Computed values

Pca2_1 ZrO$_2$ (111) slab in vacuum (6 cation layers), polar axis c, 1×2 cell, with 2 × (OH⁻ added on the positive face and H⁺ added on the negative face) per 92 Å² cell by one-shot HSE06 on r²SCAN+rVV10 orbitals and geometries (remark: not checked against measurements; sensitive to the arrangement of H; the k-mesh can miss a band edge) => electron affinity from the bulk CBM at the positive polar surface 1.84 eV, E$_{ea}$ relative to the bulk conduction-band edge (negatively polarised face) 1.58 eV
Pca2_1 Hf$_{0.5}$Zr$_{0.5}$O$_2$ (011) slab in vacuum (8 cation layers), polar axis c, Hf and Zr in alternate planes, with 1 HCl taken up on each face per 37 Å² cell by r²SCAN+rVV10 (remark: not checked against measurements; it may have no barrier to the lower form; sensitive to the arrangement of H; only metastable; the k-mesh can miss a band edge) => electron affinity from the bulk CBM at the positive polar surface 2.09 eV, E$_{ea}$ relative to the bulk conduction-band edge (negatively polarised face) 4.70 eV
free-standing (010) slab of antipolar orthorhombic (Pbca) HfO$_2$ with 6 cation layers, indexed on a 10.0 × 5.2 × 5.0 Å cell, at -3% biaxial strain, bare by one-shot HSE06 on r²SCAN+rVV10 orbitals and geometries (remark: not checked against measurements; the k-mesh can miss a band edge) => electron affinity measured from the bulk E$_C$ to the mean of the two surface vacuum levels 2.92 eV
a free-standing (100) film of 8 cation layers cut from rock salt (Fm-3m) MgO, 2×2 cell, with 1 × (3 O replaced by 2 N) on each face per 35 Å² cell by one-shot HSE06 on r²SCAN+rVV10 orbitals and geometries (remark: not checked against measurements; the k-mesh can miss a band edge) => electron affinity measured from the bulk E$_C$ to the mean of the two surface vacuum levels 0.80 eV